AlInSe5 in Cc, monoclinic by Hartree-Fock (remark: doubtful: it includes the strain energy of another functional's geometry) → enthalpy of mixing ΔH_mix from the Cc end members In2Se5 and Al2Se5 16.17 meV atom⁻¹